Simulation summary

| compound | case | theory | remark | overall barrier (largest rise from any state to a later one, desorption included) [eV] |
|---|---|---|---|---|
| a-SiO₂ (4.1 OH/nm²) | reaction O-H* + O-Y(MeCp)2* → (O)2Y(MeCp)* + MeCpH (later ligand exchange; following O-H* + Y(MeCp)3 → O-Y(MeCp)2* + MeCpH; the grafted Y is bonded to one O and one OH of the surface), 1.45 nm² surface cell | HSE06-D3(BJ)//r²SCAN+rVV10 with a ωB97M-V cluster correction | r2SCAN+rVV10 missed its lab check on barriers; one patch of a glass that a learned potential made; the path ends above the lowest product, and the step's own rise may be far lower | 1.99 |